First-principles data

K2Zr3OF12 in No. 166
functional: r2SCAN
gap slope with pressure: 46.4 meV/GPa
computed gap slope with log volume: -2.58 eV
computed least direct gap slope with log volume: -2.61 eV
hydrostatic bulk modulus: 55.7 GPa

Sn2Ge2O7 in No. 2
functional: r2SCAN
gap slope with pressure: 49.0 meV/GPa
computed gap slope with log volume: -4.04 eV
computed least direct gap slope with log volume: -3.95 eV
hydrostatic bulk modulus: 82.5 GPa